Crystal; Symmetry; Theory; Remark; Magnetization M [μB per atom]
BiTeS4; P1; r²SCAN+rVV10; -; 0.0
ScMgCu4; F-43m; r2SCAN meta-GGA; -; 0.0
ScIrTe; F-43m; r2SCAN meta-GGA; -; 0.0
Ni2SbP; Pnma; r²SCAN+rVV10; -; 0.0
Ni3Cu3Te; P63/mmc; r2SCAN meta-GGA; the magnetic order is undecided; 0.1
MnMoTeO6; P21212; r2SCAN meta-GGA; -; 0.0
ScMo(BO3)2; C2/c; BEEF-vdW; -; 0.0
Y12MnCo4Pb; Immm; r2SCAN meta-GGA; -; 0.0
CaBiGaB2O7; Cmm2; r2SCAN meta-GGA; -; 0.0
Co3Au; Pccm; r2SCAN meta-GGA; -; 1.5
MgNiGe3As4; P21; r²SCAN+rVV10; -; 0.0
RbMnTe2; I-4m2; r2SCAN meta-GGA; -; 1.0
HfSe6(P2Se6); P1; r²SCAN+rVV10; -; 0.0
K3Ni3GeTa3O17; P3m1; r2SCAN meta-GGA; -; 0.0
Li4W2Mn3H18; Imm2; r2SCAN meta-GGA; -; 0.0
CdZnSn2Sb4; P21; r²SCAN+rVV10; -; 0.0